Calculated properties

With one-shot HSE06 on r2SCAN+rVV10 orbitals and geometries, we obtain for a freestanding (110)-oriented rutile TiO2 (P42/mnm) film 6 cation layers thick (unpassivated slab, 2×1 in-plane supercell, 1 Al in place of Ti and 1 H interstitial per 38 Å², dopants in the second cation plane) (remark: not checked against measurements) a solution energy (taking up corundum and H2O and giving off rutile TiO2) of 0.023 eV per Al.

Calculations on an unsupported 6-cation-layer (111) slab cleaved from ferroelectric o-ZrO2 (Pca21) (polar axis c, with 1 × (OH⁻ added on the positive face and H⁺ added on the negative face), doped with 1 Al for Zr and 1 interstitial H per 46 Å² cell, dopants in the outermost cation layer at the polarization's positive face) with one-shot HSE06 on r2SCAN+rVV10 orbitals and geometries (remark: not checked against measurements) yield a solution energy (taking up corundum and H2O and giving off monoclinic ZrO2) of -0.234 eV per Al.

With one-shot HSE06 on r2SCAN+rVV10 orbitals and geometries, we obtain for the 6-cation-layer free-standing (10-10) slab of hexagonal wurtzite GaN (P63mc) (2×1 cell, bare, 1 Al_Ga per 33 Å² cell, dopants in the second cation layer) (remark: not checked against measurements) a solution energy (taking up wurtzite AlN and giving off wurtzite GaN) of 0.037 eV per Al.